First-principles data

rhombohedral Hf2BTe in R-3m, neutral tellurium-site vacancy, 28-atom host supercell, chemical potentials taken from the elemental phases by SevenNet-0 (machine-learned potential) -> defect formation enthalpy ΔH_f 2.12 eV
monoclinic Sr5N2S2 in C2/m, (010)-oriented surface, t_film = 9.7 Å by HISS -> calculated VBM–CBM gap 1.78 eV
monoclinic UTi2O6 in C2/m, (110)-oriented surface, t_film = 10.3 Å by PBEsol (remark: doubtful) -> electronic DOS in a window of about ±0.2 eV centered on the Fermi energy 0.739 states/eV per atom, spin polarisation near the Fermi level 96.97 %
trigonal Zr8Ga4CN3 in P-3m1, neutral nitrogen-site vacancy (site 2 of 2), 48-atom host supercell, chemical potentials taken from the elemental phases by r2SCAN -> defect formation enthalpy ΔH_f 4.73 eV
K2NiF6 in Fm-3m, neutral F vacancy, 36-atom cell by HSE06 -> calculated largest energy gap near the Fermi level 3.472 eV, calculated occupied-unoccupied gap 3.472 eV, net spin magnetisation per cell 1 μB, highest spin moment of any atom 0.831 μB
monoclinic CaBiS2Br in C2/m, (010)-oriented surface, t_film = 4.0 Å by HSE06 -> electron affinity (EA) 3.37 eV
FeCo3Si4 in R3, neutral Si-on-Fe antisite, 32-atom cell, from the pure elements by r2SCAN -> defect formation enthalpy ΔH_f 2.43 eV
RuRh3 in I4/mmm by WC -> electronic DOS in a window of about ±0.2 eV centered on the Fermi energy 1.235 states/eV per atom, mean Fermi speed 4.820 10⁵ m/s
rhombohedral trihafnium tetranitride in R-3m, (11-20)-oriented surface, t_film = 5.1 Å by HSE06 -> electron affinity (EA) 2.26 eV
orthorhombic Ni2AgSn in Ama2, (100)-oriented surface, t_film = 4.4 Å by PBEsol -> calculated VBM–CBM gap 0.00 eV
monoclinic VCr5W2 in C2 by r2SCAN -> avg. distance from V to its 8 NNs 2.557 Å, avg. distance from Cr to its 8 NNs 2.541 Å
CuBO2 in I-42d, (110) surface, 12.2 Å film by r2SCAN+D3(BJ)-ATM -> calculated VBM–CBM gap 1.33 eV